crystal; symmetry; system; method; remark; result
triclinic ordered GeS0.125Se0.25Te0.625; No. 1; neutral tellurium vacancy defect (v_Te) (site 3 of 5), 48-atom supercell, elemental reference states; MS0; doubtful: it includes the strain energy of another functional's geometry; E_form 2.3 eV
HfVS2Se2; -; bismuth atom occupying a vanadium lattice site (Bi_V) in a sheet, 1 out of 6; hybrid DFT (HSE06); -; substitutional energy 2.8 eV